crystal & functional & remark & result \\
\hline
film of Lu2O3 (100) on ScAlN2 (010) [wurtzite (10-10)] & r²SCAN+rVV10 with HSE06 band edges & - & E_v(Lu2O3) - E_v(ScAlN2) -1.17 eV; E_c(Lu2O3) - E_c(ScAlN2) 0.338 eV \\
P-3m1 MgCl2(0001) on Pnnm FeP2(010) & r²SCAN+rVV10 with HSE06 band edges & - & E_v(MgCl2) - E_v(FeP2) -2.55 eV; E_c(MgCl2) - E_c(FeP2) 2.84 eV \\
film of LiZnP (110) on SnO2 (110), fit 2 & r²SCAN+rVV10 with HSE06 band edges & - & E_v(LiZnP) - E_v(SnO2) 2.98 eV; E_c(LiZnP) - E_c(SnO2) 1.98 eV \\
film of BP (110) on PtS (101) & r²SCAN+rVV10 with HSE06 band edges & - & E_v(BP) - E_v(PtS) -0.188 eV; E_c(BP) - E_c(PtS) 0.196 eV \\
film of MgSiAs2 (001) on BaSnO3 (110), fit 4 & r²SCAN+rVV10 with HSE06 band edges & - & E_v(MgSiAs2) - E_v(BaSnO3) 2.59 eV; E_c(MgSiAs2) - E_c(BaSnO3) 1.76 eV \\
film of SrHfO3 (010) on MgGeP2 (001) & r²SCAN+rVV10 with HSE06 band edges & - & E_v(SrHfO3) - E_v(MgGeP2) -2.55 eV; E_c(SrHfO3) - E_c(MgGeP2) 1.11 eV \\
film of P (010) on TlInTe2 (100) & r²SCAN+rVV10 with HSE06 band edges & - & E_v(P) - E_v(TlInTe2) 0.699 eV; E_c(P) - E_c(TlInTe2) 0.179 eV \\
film of Ca2Ta2O7 (110) on CaF2 (110) & r²SCAN+rVV10 with HSE06 band edges & - & E_v(Ca2Ta2O7) - E_v(CaF2) 3.62 eV; E_c(Ca2Ta2O7) - E_c(CaF2) -2.16 eV \\
film of CuGaSe2 (110) on NaTmS2 (10-14), fit 2 & r²SCAN+rVV10 with HSE06 band edges & 4f levels left out & E_v(CuGaSe2) - E_v(NaTmS2) 1.71 eV; E_c(CuGaSe2) - E_c(NaTmS2) -0.0886 eV \\
film of GeSe (001) on CaF2 (110), fit 2 & r²SCAN+rVV10 with HSE06 band edges & - & E_v(GeSe) - E_v(CaF2) 4.61 eV; E_c(GeSe) - E_c(CaF2) -3.55 eV \\
film of NaF (100) on MgO (100) & r²SCAN+rVV10 with HSE06 band edges & - & E_v(NaF) - E_v(MgO) -2.95 eV; E_c(NaF) - E_c(MgO) -0.807 eV \\
F-43m GaN(110) on Pnma YCrO3(001) & r²SCAN+rVV10 with HSE06 band edges & - & E_v(GaN) - E_v(YCrO3) 0.657 eV; E_c(GaN) - E_c(YCrO3) -0.771 eV \\
film of BaO (100) on BaSiN2 (010) & r²SCAN+rVV10 with HSE06 band edges & - & E_v(BaO) - E_v(BaSiN2) -0.834 eV; E_c(BaO) - E_c(BaSiN2) -1.74 eV \\
film of Ba2ZnN2 (001) on Ba3P4 (010) & r²SCAN+rVV10 with HSE06 band edges & - & E_v(Ba2ZnN2) - E_v(Ba3P4) 0.561 eV; E_c(Ba2ZnN2) - E_c(Ba3P4) 0.674 eV \\
film of cubic GaN (110) on In4Te3 (100), fit 2 & r²SCAN+rVV10 with HSE06 band edges & - & E_v(GaN) - E_v(In4Te3) -1.90 eV; E_c(GaN) - E_c(In4Te3) 0.636 eV \\
film of AlPO4 (0001) on Si (111) & r²SCAN+rVV10 with HSE06 band edges & - & E_v(AlPO4) - E_v(Si) -5.23 eV; E_c(AlPO4) - E_c(Si) 1.50 eV \\